Calculated properties

Formula, Symmetry, System, Theory, Remark, Result
Mg6LaSc, P4/mmm, "neutral missing Mg atom (next to 2 La, 10 Mg and 2 Sc), 32-atom cell, from the pure elements", HSE06, doubtful: it includes the strain energy of another functional's geometry, E_form 1.07 eV
Fe3Co, P4/nmm, "(100) face, 8.4 Å film", SevenNet-l3i5 (machine-learned potential), -, E_surf 2.79 J m-2
HfTi2SiO8, Cmm2, "(100) surface, 9.6 Å film", GW (G0W0@PBE), -, theoretical band gap Eg 3.48 eV
Sr2CaI6, C2/m, "sheet, 1 layer", vdW-DF2, -, electron affinity 2.76 eV
ordered Mo0.5W0.5O3, P4mm, -, PET-OMat-S (machine-learned potential), -, maximum phonon frequency at Γ (simulation cell) 962.6 cm⁻¹
SrAuP, Pmmm, -, r2SCAN, -, a-axis lattice constant 4.299 Å; b 4.345 Å; lattice parameter c 7.483 Å
Ge5S2Se2Te, Cm, "(010) face, 7.8 Å film", rev-vdW-DF2, -, theoretical band gap Eg 1.04 eV
Zr2Nb, -, "(100) film, about 8 Å thick, with Ta for the outermost Nb", r2SCAN, -, density of electronic states g(E) within roughly 0.2 eV on either side of the Fermi level 1.360 states/eV per atom
TlCdInBr6, P312, -, HISS, -, theoretical band gap Eg 3.83 eV
MgPb7Se4S4, Cm, -, PBEsol, -, formation energy per atom -0.62 eV/atom
Mg4IrPdGe2, P-6m2, "neutral missing Mg atom (next to 3 Ge, 1 Ir, 4 Mg and 3 Pd), 32-atom cell, from the pure elements", PBEsol, -, E_form 0.70 eV
La2PtPd2, Immm, "(001) surface, 4.0 Å film", r2SCAN+rVV10, -, E_surf 1.75 J m-2